DFT results

Calculations on W3Sb2O12 in P63 with r²SCAN+U+rVV10 yield a mean atomic volume of 16.5 Å³ per atom. With r²SCANh, we obtain for Hf22TaNbO24N16 in Pm a mean atomic volume of 13.8 Å³ per atom. Calculations on Ba7Ta6O21 in R-3m with DFT (r2SCAN) yield a mean atomic volume of 14.2 Å³ per atom. With r²SCAN+rVV10, we obtain for HfICl2 in Pmmn a mean atomic volume of 31.2 Å³ per atom. Calculations on Hf3TaPb2B6 in P3m1 with DFT (r2SCAN) yield a mean atomic volume of 14.0 Å³ per atom. With r²SCAN+rVV10, we obtain for NaCaO(OH) in Cmcm a mean atomic volume of 11.6 Å³ per atom. With DFT (r2SCAN), we obtain for ZnTaNbO6 in Pbcn a mean atomic volume of 11.3 Å³ per atom. Calculations on Bi2Hf31Ti11O88 in P1 with DFT (r2SCAN) yield a mean atomic volume of 11.0 Å³ per atom. Calculations on Ru2AlSi2 in P4/mmm with DFT (r2SCAN) yield a mean atomic volume of 14.0 Å³ per atom. Calculations on Mn2Fe3 in C2/c with DFT (r2SCAN) yield a mean atomic volume of 13.3 Å³ per atom. With DFT (r2SCAN), we obtain for Mg22Ti6O27 in R-3m a mean atomic volume of 9.5 Å³ per atom. With r²SCAN+rVV10, we obtain for ordered Sn0.5Ge8.5As in R3m a mean atomic volume of 23.2 Å³ per atom. Calculations on NaMg2BiTe in Pnma with HSE06+D3 yield a mean atomic volume of 28.1 Å³ per atom. Calculations on Ti2V3CrB2C4 in Amm2 with DFT (r2SCAN) yield a mean atomic volume of 9.3 Å³ per atom. Calculations on Ce6TaN8 in Fm-3m with DFT (r2SCAN) yield a mean atomic volume of 16.3 Å³ per atom. Calculations on Sc2Hf4ZrNbN8 in P4/mmm with DFT (r2SCAN) yield a mean atomic volume of 11.4 Å³ per atom.